We ran r2SCAN meta-GGA on monoclinic Bi(SO3)F in P21/m and found that its density-of-states mass of conduction electrons is 2.0 m0, its conduction-band effective DOS at room temperature is 7.3e+19 cm^-3, its spacing of the two lowest CBs is 0.06 eV, its hole effective mass is 2.2 m0, its density of states effective mass of holes is 4.5 m0 and its effective DOS Nv (T = 300 K) is 2.4e+20 cm^-3.